DFT results

Crystal, Space group, System, Functional, Remark, Result
Co4P4Te3Se, Pc, -, WC, doubtful: it includes the strain energy of another functional's geometry, energy of mixing from CoPSe and CoPTe in the Pbca structure 16.78 meV/atom
Cu3 Ga2 Pd4, -, "(10-10)-oriented slab, thickness ≈ 7 Å, indices referred to the ordered cell, Zn substituted for the outermost Cu", HSE, -, work function 4.43 eV
AuNiBi2, P-3m1, -, r²SCAN+rVV10, -, density of states within about 0.2 eV of the Fermi level 0.442 states/eV per atom; mean Fermi velocity 6.520 10⁵ m/s
HfZrCSi, -, "(110) film, about 12 Å thick (on the ordered crystal's own axes)", GGA-PBEsol, -, lattice constant a 4.991 Å; lattice constant b 5.024 Å; mean distance to the nearest neighbour 2.403 Å; height between the outermost atoms 10.95 Å